DFT results

Within PBEsol ΔSCF on r2SCAN+rVV10 geometries, an N atom (in C12H31AlN3; bonded to H, 2 C and Al; donating an H bond to O) of reacted Al(NEt2)3 (turned into C12H31AlN3 (with H from the slab, on O)) on SiO2(101) (α-cristobalite, single SiOH: 4.9 nm⁻²) (surface coverage 0.61 nm⁻²) (remark: not checked against measurements; other products may be lower) is found to have a core-level N 1s binding-energy shift (relative to N bonded to 2 C and Al in gaseous Al(NEt2)3) of 2.79 eV.
Within r2SCAN ΔSCF on r2SCAN+rVV10 geometries, an N atom (in C7H13N2Zr; bonded to 2 H and Zr; donating an H bond to N) of the adsorbed product of the step N-Zr(C5H5)(NMe2)2* + NH3 → N-Zr(C5H5)(NH2)(NMe2)* + HNMe2 (earlier: ZrCp(NMe2)3 binds at N-H and loses NMe2 as HNMe2) on β-Si3N4(0001) surface with 6.0 NH2 and 6.0 NH groups per nm² (surface coverage 0.67 nm⁻²) (remark: not checked against measurements; the product may have lower forms) is found to have a core-level N 1s binding-energy shift (relative to N bonded to 3 H in gaseous NH3) of -4.22 eV, an initial-state part of the N 1s shift (relative to N bonded to 3 H in gaseous NH3) of -1.23 eV and a final-state (screening) part of the N 1s shift (relative to N bonded to 3 H in gaseous NH3) of -2.99 eV.
Within r2SCAN ΔSCF on r2SCAN+rVV10 geometries, an N atom (bonded to 2 C, and to Si of the surface) of intact adsorbed pyridine on (111)-oriented CoSi2 with a bare surface ending in the atomic planes Si, Co, Si (surface coverage 0.91 nm⁻²) (remark: not checked against measurements) is found to have a core-level N 1s binding-energy shift (relative to N bonded to 2 C in gaseous pyridine, after adding the adsorbate-free surface's work function) of 0.46 eV, an initial-state part of the N 1s shift (relative to N bonded to 2 C in gaseous pyridine, after adding the adsorbate-free surface's work function) of 3.75 eV and a final-state (screening) part of the N 1s shift (relative to N bonded to 2 C in gaseous pyridine, after adding the adsorbate-free surface's work function) of -3.29 eV.
Within HSE06 ΔSCF on r2SCAN+rVV10 geometries, a surface N atom (bonded to 4 Al; 2.5 Å below the surface's top heavy atom; one of 5 alike) of AlN(0001), with three F for every four top Al atoms (remark: its lab check passed, but had no case like this; the slab has an unscreened polarization field; the slab's own field lowers the top's lines by roughly 0.55 eV against the substrate's) is found to have a core-level N 1s binding-energy shift (relative to the substrate's own line) of -0.45 eV.